First-principles data

crystal, space group, case, functional, remark, result
a-HfO2 on monolayer MoS2, -, S atom (bonded to 3 Mo at 2.35 to 2.36 Å; 3.2 Å from the defect's centre; 1.5 Å into the monolayer MoS2 from the other interface) at an S vacancy (charge 0; 1.5 Å into the monolayer MoS2 from the interface) in a stack, HSE06 ΔSCF on HSE06+D3(BJ) geometries, atoms' shifts narrowly missed their lab check; one small model of the interface, core-level S 2p binding-energy shift (relative to the mean line inside the monolayer MoS2 without the defect) -0.14 eV
wurtzite AlN, P63mc, "B on Al's site next to S on N's site, charge +1, atom: S with 1 B at 2.06 Å and 3 Al at 2.23 to 2.26 Å, part of the defect", PBEsol ΔSCF on r²SCAN geometries, "such values missed their lab check, which had only other elements", core-level S 2p binding-energy shift (relative to S on N's site at charge +1) -0.10 eV
zinc-blende gallium(III) phosphide, -, "defect pair of hydrogen at an interstitial site and a substitutional sulfur impurity at the phosphorus site, charge 0, atom: S with 3 Ga at 2.37 Å, part of the defect", PBEsol ΔSCF on r²SCAN geometries, "such values missed their lab check, which had only other elements; one k-point can split like atoms by about 0.3 eV", core-level S 2p binding-energy shift (relative to S on P's site at charge +1) -0.75 eV
diamond (carbon), -, "sulfur-vacancy complex, charge -2, atom: S with 6 C at 2.00 Å, part of the defect", HSE06 ΔSCF on r²SCAN geometries, "such values missed their lab check, which had only other elements; one k-point can split like atoms by about 0.3 eV", core-level S 2p binding-energy shift (relative to S on C's site at charge +2) -7.95 eV
4H-silicon carbide, -, "defect pair of a missing carbon atom and a substitutional sulfur impurity at the carbon site, 4H polytype, charge +2, on the C site with 4 Si at 1.89 Å and the C site with 4 Si at 1.88 to 1.90 Å, atom: S with 4 Si at 2.17 to 2.39 Å, part of the defect", PBEsol ΔSCF on r²SCAN geometries, "such values missed their lab check, which had only other elements", core-level S 2p binding-energy shift (relative to S on C's site at charge +2) -0.37 eV
tungstenite (tungsten disulphide), "P63/mmc, No. 194", "defect pair of a missing sulfur atom and a substitutional molybdenum impurity at the tungsten site, 2H polytype, at the measured lattice, charge 0, atom: S with 2 W at 2.36 Å and 1 Mo at 2.37 Å, 2.4 Å from the defect", PBEsol ΔSCF on r²SCAN geometries, "such values missed their lab check, which had only other elements", core-level S 2p binding-energy shift (relative to the perfect crystal) -0.13 eV
CuAu-I ordered In0.5Ga0.5As, -, "defect pair of a missing indium atom and a substitutional sulfur impurity at the arsenic site, In and Ga in alternate (001) planes (the real alloy is mostly random), charge -2, atom: S with 2 Ga at 2.39 Å and 1 In at 2.58 Å, part of the defect", HSE06 ΔSCF on r²SCAN geometries, "such values missed their lab check, which had only other elements; one k-point can split like atoms by about 0.3 eV", core-level S 2p binding-energy shift (relative to S on As's site at charge +1) -1.09 eV
a-SiO2 on monolayer MoS2, -, S atom (bonded to 3 Mo at 2.35 to 2.36 Å; 1.0 Å from the defect's centre; 1.8 Å into the monolayer MoS2 from the interface) at an S vacancy (charge +1; spin moment 1 μB; 1.5 Å into the monolayer MoS2 from the interface) in a stack, r²SCAN ΔSCF on HSE06+D3(BJ) geometries, atoms' shifts narrowly missed their lab check; one small model of the interface; the mean of any spin-split line; includes a wider rearrangement of the stack; atoms move off their sites, core-level S 2p binding-energy shift (relative to the same atom without the defect) 0.22 eV
monoclinic HfO2, P21/c, "S on O's site next to Y on Hf's site, charge -1, on the O site with 3 Hf at 2.04 to 2.14 Å, atom: S with 4 Hf at 2.38 to 3.17 Å, 8 O at 2.66 to 2.99 Å and 1 Y at 2.67 Å, part of the defect", HSE06 ΔSCF on r²SCAN geometries, "such values missed their lab check, which had only other elements", core-level S 2p binding-energy shift (relative to S on O's site at charge 0) -0.34 eV
zinc-blende ZnS, "F-43m, No. 216", "substitutional gold impurity at the zinc site, charge -1, atom: S with 3 Zn at 2.28 Å and 1 Au at 2.48 Å, 2.5 Å from the defect", HSE06 ΔSCF on r²SCAN geometries, "such values missed their lab check, which had only other elements", core-level S 2p binding-energy shift (relative to the perfect crystal) -0.77 eV